orthorhombic Bi₂MgSrBa [Cmc2₁] / r²SCAN shifted to the HSE06 gap+SOC / theoretical absorption onset relative to the band gap: 0.22 eV / energy at which direct absorption first reaches 10 per micrometre: 1.59 eV / direct absorption coefficient at 589 nm: 29 per μm / ideal solar cell efficiency η (thickness L = 0.5 μm, direct absorption): 7.4 %
monoclinic NiY₄S₃ [P2/c] / DFT-HSE06 / theoretical band gap: 0.00 eV
orthorhombic InZrSc₄ [Pmmm] / DFT-r2SCAN / local magnetic moment on Zr: -0.25 μ_B / local magnetic moment on In: -0.03 μ_B
PbPaUS6 [P-31c] / r²SCAN+rVV10 / nearest-neighbour bond length d(U–S): 2.61 Å / nearest-neighbour bond length d(Pa–S): 2.64 Å / nearest-neighbour bond length d(Pb–S): 2.95 Å